Simulation summary

Formula, Space group, Method, Result
Sc2InSi, Amm2, DFT-r2SCAN, number of 3d electrons per scandium atom in filled states 1.8; mean energy of the filled scandium 3d states measured from the Fermi level -1.50 eV; number of 5s electrons per indium atom in filled states 1.2; mean energy of the filled indium 5s states measured from the Fermi level -6.05 eV; number of 5p electrons per indium atom in filled states 2.5; mean energy of the filled indium 5p states measured from the Fermi level -2.59 eV
lithium radium selenide Li2RaSe2, I4/mmm, DFT-r2SCAN, number of 4p electrons per selenium atom in filled states 5.4; centroid of the occupied Se 4p PDOS (E_VBM = 0) -1.47 eV
C14H40N6O16, P-1, r2SCAN+rVV10, number of 2p electrons per carbon atom in filled states 2.5; centroid of the occupied C 2p PDOS (E_VBM = 0) -5.53 eV; number of 1s electrons per hydrogen atom in filled states 0.5; centroid of the occupied H 1s PDOS (E_VBM = 0) -6.25 eV; number of 2p electrons per oxygen atom in filled states 4.8; centroid of the occupied O 2p PDOS (E_VBM = 0) -3.13 eV
rubidium potassium thallium fluoride Rb2KTlF6, P21/c, DFT-r2SCAN, number of 6p electrons per thallium atom in filled states 0.5; centroid of the occupied Tl 6p PDOS (E_VBM = 0) -1.95 eV; number of 2p electrons per fluorine atom in filled states 5.7; centroid of the occupied F 2p PDOS (E_VBM = 0) -0.96 eV